compound  case  functional  remark  e²qQ/h of ⁴⁷Ti [MHz]  Voronoi atomic spin population ρ [electrons]
rutile (TiO2)  Mg incorporated on the Ti sublattice, charge -1, spin 1/2, about Cs symmetry, nucleus: Ti with 6 O at 1.85 to 2.10 Å, 2.1 Å from the atom with the most spin  r2SCAN on HSE06 geometries  this charge is never the stable one  -11.3  -0.025